With r²SCAN+U shifted to the HSE06 gap, we obtain for MnPd₃O₆ (#65) a static index of refraction (electronic only) of 3.62, an optical permittivity ε_opt of 13.1, a real part of the complex refractive index at 589 nm of 3.81, a long-wavelength birefringence of 0.247, a birefringence value (Δn) at λ = 589 nm of 0.780 and a direct optical absorption onset E_onset at 1 μm⁻¹ of 1.03 eV.

With r²SCAN shifted to the HSE06 gap, we obtain for Ba3SrRe2O9 (P63/m) a static index of refraction (electronic only) of 2.61, an optical permittivity ε_opt of 6.80, a real part of the complex refractive index at 589 nm of 1.00, a long-wavelength birefringence of 0.947, a birefringence value (Δn) at λ = 589 nm of 1.812 and a direct optical absorption onset E_onset at 1 μm⁻¹ of 1.37 eV.

Calculations on Ba₂ZnAs₂ (#72) with r²SCAN+rVV10 shifted to the HSE06 gap yield a static index of refraction (electronic only) of 3.03, an optical permittivity ε_opt of 9.16, a real part of the complex refractive index at 589 nm of 3.72, a long-wavelength birefringence of 0.215, a birefringence value (Δn) at λ = 589 nm of 0.323 and a direct optical absorption onset E_onset at 1 μm⁻¹ of 1.40 eV.

Calculations on LiRaYS3 (Cmcm) with r²SCAN shifted to the HSE06 gap yield a static index of refraction (electronic only) of 2.23, an optical permittivity ε_opt of 4.97, a real part of the complex refractive index at 589 nm of 2.33, a long-wavelength birefringence of 0.047, a birefringence value (Δn) at λ = 589 nm of 0.059 and a νd of 17.